- RbAlTe2 (C2/c): r²SCAN+D3(BJ) electron effective mass m* 0.73 m_0
- Li₂Cs₂SeTe (P4mm): hybrid DFT (HSE06) electron effective mass m* 0.27 m_0
- CuSn₂GaO₄ (copper tin gallium oxide) (C2/m): DFT-PBEsol electron effective mass m* 0.55 m_0
- FrYSe2 (R-3m): hybrid DFT (HSE06) electron effective mass m* 0.45 m_0
- GaAsSiTe (P3m1): HLE16 electron effective mass m* 0.16 m_0
- Tl₃La₃SeS₂Te₃ (Cm): DFT-PBEsol (remark: doubtful) electron effective mass m* 1.01 m_0
- GeSi₁₃ (R3m): DFT (r2SCAN) electron effective mass m* 0.26 m_0
- RbCsCaH₄ (rubidium cesium calcium hydride) (I4mm): rev-vdW-DF2 electron effective mass m* 0.75 m_0
- Cd₄HgSe₂Te₃ (R3m): HISS electron effective mass m* 0.10 m_0
- Ca2LaTaO6 (C2/m): DFT (r2SCAN) electron effective mass m* 0.81 m_0
- GaSc₄InN₆ (gallium scandium indium nitride) (P3m1): TASK electron effective mass m* 0.42 m_0
- CoCs₂S₂F (P3̄m1): WC electron effective mass m* 1.00 m_0
- GaAl₄NAs₄ (I4̄): MVS (remark: doubtful) electron effective mass m* 0.31 m_0
- AlGeP (R3m): DFT-PBEsol electron effective mass m* 0.27 m_0
- LiIBr₂ (P6₃/mmc): DFT (r2SCAN) electron effective mass m* 0.37 m_0
- Mg₂Sb₂Se₃SI₂ (Cm): DFT (r2SCAN) electron effective mass m* 0.37 m_0
- Ba₂OsBiO₆ (barium osmium bismuth oxide) (R3̄): vdW-DF2 (remark: not the ground state) electron effective mass m* 0.49 m_0
- In₂CdS₂Se₂ (C2): DFT-PBEsol electron effective mass m* 0.13 m_0
- Rb4TlF5 (I4): r²SCAN+D4 electron effective mass m* 1.05 m_0
- AgCa₂GaSe₄ (silver calcium gallium selenide) (I4̄2m): hybrid DFT (HSE06) electron effective mass m* 0.22 m_0
- Al₄GaBN₆ (Cm): DFT-PBEsol electron effective mass m* 0.32 m_0
- Li₂BaSrSb₂ (lithium barium strontium antimonide) (P4̄m2): SCAN+rVV10 electron effective mass m* 0.94 m_0
- TaNb3Co4Ge4 (P-43m): DFT (LDA) electron effective mass m* 0.23 m_0
- Cs2Na3AgF6 (C2): DFT (r2SCAN) electron effective mass m* 0.58 m_0